DFT results

bare TiN(100) surface, surface Ti atom (bonded to 5 N, and to N of the adsorbate; 0.2 Å above the adsorbate-free surface's top heavy atom) beside the adsorbed product of the step Hf(NEtMe)4 → Hf(NEtMe)3* + NEtMe*, surface coverage 0.86 nm⁻²
functional: PBEsol ΔSCF on r²SCAN+rVV10 geometries
remark: its lab check passed, but had no case like this; its calibration, in a metal, may not carry over; the product may have lower forms
Ti 2p3/2 core-electron binding energy (CEBE) from E<sub>F</sub> on a scale anchored to one measured line: 455.17 eV

clean C54-TiSi<sub>2</sub>(001) slab, surface Ti atom (bonded to 7 Si, and to O and N of the adsorbate; 0.1 Å above the adsorbate-free surface's top heavy atom) beside intact adsorbed N2O, surface coverage 0.64 nm⁻²
functional: PBEsol ΔSCF on r²SCAN+rVV10 geometries
remark: its lab check passed, but had no case like this; the thin slab distorts; the surface is metastable, as it has a lower form; its calibration, in a metal, may not carry over; at best metastable, as a reacted form is lower
Ti 2p3/2 core-electron binding energy (CEBE) from E<sub>F</sub> on a scale anchored to one measured line: 454.08 eV